1. Mo(PF3)3 on the (110) surface of molybdenum: rev-vdW-DF2 d_min(Mo_ads-Mo_surf) 2.55 angstrom, minimum adsorbate–surface F–Mo distance 2.44 angstrom, minimum adsorbate–surface P–Mo distance 2.29 angstrom, longest molybdenum-phosphorus bond length in the adsorbate 2.90 angstrom, longest fluorine-phosphorus bond length in the adsorbate 1.70 angstrom, Mo-F bond length of the adsorbed species 2.36 angstrom
2. MoO(HCl)(NH2)Cl2* on the Mo/N-terminated β-Mo2N(001) surface: rev-vdW-DF2 d_min(Mo_ads-Mo_surf) 2.79 angstrom, minimum adsorbate–surface Cl–Mo distance 2.46 angstrom, minimum adsorbate–surface N–Mo distance 2.11 angstrom, minimum adsorbate–surface O–Mo distance 2.00 angstrom, longest molybdenum-chlorine bond length in the adsorbate 2.82 angstrom, Cl-H bond length of the adsorbed species 1.36 angstrom